Computed values

| compound | system | theory | remark | Si 2p3/2 binding energy (referenced to the Fermi level, calibrated to one measured line) [eV] | Si 2p3/2 CLS relative to the substrate component [eV] |
|---|---|---|---|---|---|
| bare CoSi2(111) slab whose topmost trilayer is Si–Co–Si | surface Si atom (bonded to 3 Co and 2 Si, and to O of the adsorbate; level with the adsorbate-free surface's top heavy atom) beside intact adsorbed CO2, surface coverage 0.91 nm⁻² | RPBE ΔSCF on r2SCAN+rVV10 geometries | its lab check passed, but had no case like this | 99.81 | 0.32 |